With harmonic transition-state theory on rev-vdW-DF2, we obtain for the reaction Hhfac* → hfac* + H* on Ru(0001) (Hhfac: hexafluoroacetylacetone (enol), hfac: hexafluoroacetylacetonate) (remark: this method missed its lab check on barriers) a log₁₀ of the forward rate constant k$_f$ (s⁻¹) at 200 °C of 7.0, a log₁₀ of the forward rate constant k$_f$ (s⁻¹) at 300 °C of 8.1, a log₁₀ of the forward rate constant k$_f$ (s⁻¹) at 400 °C of 8.8, a log10 of the site-normalized backward rate constant in s⁻¹ at unit coverages, 300 °C of 2.8 and a common logarithm of the reaction probability per molecule striking the surface from the gas at 300 °C of 0.0. With harmonic transition-state theory on rev-vdW-DF2, we obtain for decomposition of adsorbed Mo(CH$_2$CHCHCH$_2$)$_2$(CH$_2$CHCCH$_2$) to adsorbed Mo(CH$_2$CHCHCH$_2$)$_2$ and adsorbed CH$_2$CHCCH$_2$ on the Mo(110) surface (remark: this method missed its lab check on barriers; only an estimate, as no saddle converged; further bonds break past the saddle) a log₁₀ of the forward rate constant k$_f$ (s⁻¹) at 200 °C of 9.0, a log₁₀ of the forward rate constant k$_f$ (s⁻¹) at 300 °C of 9.5, a log₁₀ of the forward rate constant k$_f$ (s⁻¹) at 400 °C of 9.9 and a log10 of the site-normalized backward rate constant in s⁻¹ at unit coverages, 300 °C of 2.3.